DFT results

| Crystal | Space group | System | Method | ⟨δ⟩ relative to CaSnO3 or SnO2 [mm/s] |
|---|---|---|---|---|
| LaNi3Sn2 | P-62m | 119Sn Mössbauer spectrum | r2SCAN meta-GGA | 1.62 |